At the r²SCAN+rVV10 level, GaMe3 adsorbed on bare Mo(110) (coverage 0.89 per nm², reacted: split into GaCH3 (on Mo) and 2 × CH3 (on Mo), 2 Ga-C bonds opened) (remark: this method missed its lab check; other products may be lower) shows an energy change on reactive adsorption of the gas-phase molecule (negative if exothermic) of -3.84 eV.
According to ωB97M-V//r²SCAN+rVV10, CO adsorbed on amorphous Si3N4 with 4.3 NH2 and 4.3 NH per nm² (coverage 0.86 per nm², reacted: its C on 1 N and 1 Si, inserted into a surface bond, and in the surface 1 Si-N bond opened) (remark: not checked against measurements; one small patch, and a learned potential made the glass; the surface is metastable, as it has a lower form; other products may be lower) has an energy change on reactive adsorption of the gas-phase molecule (negative if exothermic) of -0.54 eV.
According to r²SCAN+rVV10, AlMe2Cl on Cl-terminated Si(100)-(2×1) with one Cl per dimer atom (coverage 0.85 per nm², reacted: split into AlCH3Cl2 (with Cl from the surface, unbound) and CH3 (on Si), 1 Al-C bond opened) (remark: not checked against measurements; counts from the monomer, though the vapour can be largely dimers; other products may be lower) has an energy change on reactive adsorption of the gas-phase molecule (negative if exothermic) of -1.24 eV.
According to ωB97M-V//r²SCAN+rVV10, CO$_{2}$ on the (101) surface of α-cristobalite SiO$_{2}$ carrying 4.9 Si–CH$_{3}$ groups per nm² (coverage 0.61 per nm², reacted: C2H3O2 (with CH3 from the surface, on Si)) (remark: not checked against measurements; other products may be lower) has an energy change on reactive adsorption of the gas-phase molecule (negative if exothermic) of -0.92 eV.
According to r²SCAN+rVV10, HCl adsorbed on hydroxylated MgO(111), with 13.1 bridging OH per nm² (coverage 1.09 per nm², reacted: split into Cl (unbound) and H (on O), 1 Cl-H bond opened) (remark: not checked against measurements; other products may be lower) has an energy change on reactive adsorption of the gas-phase molecule (negative if exothermic) of -1.10 eV.
According to HSE06-D3//r²SCAN+rVV10, CF$_{2}$ adsorbed on hydroxylated m-HfO$_{2}$($\bar{1}$11), 2.3 terminal + 2.3 bridging OH nm⁻² (coverage 0.76 per nm², reacted: split into CHF (with H from the surface, on O) and F (on Hf), 1 C-F bond opened) (remark: not checked against measurements; other products may be lower) has an energy change on reactive adsorption of the gas-phase molecule (negative if exothermic) of -2.81 eV.
According to r²SCAN+rVV10, SiBr$_{4}$ on bare TiO$_{2}$ anatase (101) (coverage 0.86 per nm², reacted: split into SiBr3 (on O and Ti) and Br (on Ti), 1 Br-Si bond opened) (remark: not checked against measurements; other products may be lower) has an energy change on reactive adsorption of the gas-phase molecule (negative if exothermic) of -1.66 eV.
At the rev-vdW-DF2 level, ZrCl4 adsorbed on W(110), with half a layer of O in threefold hollows (2×1) (coverage 0.88 per nm², reacted: split into ZrCl3 (on O and W) and Cl (on W), 1 Zr-Cl bond opened) (remark: not checked against measurements; other products may be lower) shows an energy change on reactive adsorption of the gas-phase molecule (negative if exothermic) of -2.10 eV.
At the r²SCAN+rVV10 level, SiBr$_{4}$ precursor or reactant on an unpassivated α-Al$_{2}$O$_{3}$(0001) surface (coverage 0.73 per nm², reacted: split into SiBr3 (on Al and O) and Br (on Al), 1 Br-Si bond opened) (remark: not checked against measurements; other products may be lower) shows an energy change on reactive adsorption of the gas-phase molecule (negative if exothermic) of -3.65 eV.
At the RPBE-D3//r²SCAN+rVV10 level, the HCOOH/monoclinic ZrO$_{2}$($\bar{1}$11) adsorption system, bare surface (coverage 0.75 per nm², reacted: split into CHO2 (on Zr) and H (on O), 1 O-H bond opened) (remark: other products may be lower) shows an energy change on reactive adsorption of the gas-phase molecule (negative if exothermic) of -2.11 eV.
According to RPBE-D3//r²SCAN+rVV10, Mo(C6H6)2 adsorbed on bare α-MoO3(010) (coverage 0.77 per nm², reacted: split into MoC6H6 (on O) and C6H6 (unbound), 6 Mo-C bonds opened) (remark: not checked against measurements; electrons probably enter the slab's conduction band, so it's sensitive to the cell and method; other products may be lower) has an energy change on reactive adsorption of the gas-phase molecule (negative if exothermic) of -2.17 eV.
According to rev-vdW-DF2//r²SCAN+rVV10, SiCl4 adsorbed on bare Si0.5Ge0.5(100), with buckled dimers (p(2×2)) (coverage 0.82 per nm², reacted: split into SiCl3 (on Ge) and Cl (on Si), 1 Si-Cl bond opened) (remark: the same calculation in r2SCAN+rVV10 missed its lab check; one random arrangement of the alloy; other products may be lower) has an energy change on reactive adsorption of the gas-phase molecule (negative if exothermic) of -1.97 eV.
At the r²SCAN+rVV10 level, SF4 adsorbed on bare C54-TiSi2(001) (coverage 0.64 per nm², reacted: split into S (on Si and Ti), 3 × F (on Ti) and F (on Si and Ti), 4 S-F bonds opened) (remark: not checked against measurements; the thin slab distorts; the surface is metastable, as it has a lower form) shows an energy change on reactive adsorption of the gas-phase molecule (negative if exothermic) of -12.44 eV.
At the r²SCAN+rVV10 level, HF on hydroxylated β-Ga$_{2}$O$_{3}$(010) carrying 5.8 on-top and 5.8 bridging OH groups per square nanometre (coverage 0.73 per nm², reacted: split into F (on Ga) and OH2 (with OH from the surface, unbound), 1 F-H bond opened) (remark: not checked against measurements; other products may be lower) shows an energy change on reactive adsorption of the gas-phase molecule (negative if exothermic) of -1.23 eV.
At the r²SCAN+rVV10 level, Sn(NMe2)4 adsorbed on bare cubic TaN(100), distorted (coverage 0.65 per nm², reacted: split into SnC6H18N3 (on Ta) and C2H6N (on Ta), 1 Sn-N bond opened) (remark: this method missed its lab check; the thin slab distorts; the surface is metastable, as it has a lower form; other products may be lower) shows an energy change on reactive adsorption of the gas-phase molecule (negative if exothermic) of -6.21 eV.
According to HSE06-D3//r²SCAN+rVV10, O$_{3}$ adsorption on OH- and H-covered Ge(100)-2×1, one OH and one H per dimer, all OH on the same side of the row (coverage 0.78 per nm², reacted: split into O (on Ge) and O2 (on Ge), 1 O-O bond opened) (remark: not checked against measurements; other products may be lower) has an energy change on reactive adsorption of the gas-phase molecule (negative if exothermic) of -5.70 eV.
At the ωB97M-V//r²SCAN+rVV10 level, SiMe3Cl adsorbed on fluorinated wurtzite ZnO(10-10), with 11.9 F per nm² (coverage 0.75 per nm², reacted: split into SiC3H9 (on F) and Cl (on Zn), 1 Si-Cl bond opened) (remark: not checked against measurements; the surface is metastable, as it has a lower form; other products may be lower) shows an energy change on reactive adsorption of the gas-phase molecule (negative if exothermic) of -1.51 eV.
According to RPBE-D3//r²SCAN+rVV10, AlMe3 adsorbed on bare GaN(10-10) (coverage 1.01 per nm², reacted: split into AlCH3 (on Ga and N) and 2 × CH3 (on Ga), 2 Al-C bonds opened) (remark: not checked against measurements; counts from the monomer, though the vapour can be largely dimers; other products may be lower) has an energy change on reactive adsorption of the gas-phase molecule (negative if exothermic) of -3.07 eV.
At the vdW-DF2 level, BuPO3H2 adsorbed on bare TiN(100) (coverage 0.56 per nm², reacted: split into C4H10PO3 (on Ti) and H (on Ti), 1 O-H bond opened) (remark: the same calculation in r2SCAN+rVV10 missed its lab check; other products may be lower) shows an energy change on reactive adsorption of the gas-phase molecule (negative if exothermic) of -3.10 eV.
According to r²SCAN+rVV10, O$_{3}$ on unpassivated, bare Ti(0001) (coverage 0.84 per nm², reacted: split into 3 × O (on Ti), 2 O-O bonds opened) (remark: this method missed its lab check; the slab's magnetism is unchecked; the slab's magnetism is probably much exaggerated) has an energy change on reactive adsorption of the gas-phase molecule (negative if exothermic) of -19.88 eV.
At the RPBE-D3//r²SCAN+rVV10 level, AlMe3 adsorbed on fluorinated bixbyite In2O3(111), with 10.1 F per nm² (coverage 0.56 per nm², reacted: split into AlCH3 (on F) and C2H6 (unbound), 2 Al-C bonds opened and 1 C-C bond formed) (remark: not checked against measurements; electrons probably enter the slab's conduction band, so it's sensitive to the cell and method; one of several forms of this termination; counts from the monomer, though the vapour can be largely dimers; other products may be lower) shows an energy change on reactive adsorption of the gas-phase molecule (negative if exothermic) of -4.95 eV.
At the ωB97M-V//r²SCAN+rVV10 level, O$_{3}$/InP(110), clean surface (coverage 0.68 per nm², reacted: split into 3 × O (on In and P), 2 O-O bonds opened) (remark: the same calculation in r2SCAN+rVV10 missed its lab check; other products may be lower) shows an energy change on reactive adsorption of the gas-phase molecule (negative if exothermic) of -10.48 eV.
According to HSE06-D3//r²SCAN+rVV10, amorphous Ta$_{2}$O$_{5}$ bearing 4.7 OH per nm², with adsorbed SiCl$_{4}$ (coverage 0.79 per nm², reacted: split into SiCl3 (on O) and Cl (unbound), 1 Si-Cl bond opened) (remark: not checked against measurements; one small patch, and a learned potential made the glass; the surface is metastable, as it has a lower form; other products may be lower) has an energy change on reactive adsorption of the gas-phase molecule (negative if exothermic) of -1.97 eV.
According to r²SCAN+rVV10, Ta(NMe2)5 adsorbed on Ru(0001), with a full layer of H in fcc hollows (coverage 0.99 per nm², reacted: TaC10H31N5 (with H from the surface, unbound)) (remark: not checked against measurements; other products may be lower) has an energy change on reactive adsorption of the gas-phase molecule (negative if exothermic) of -1.33 eV.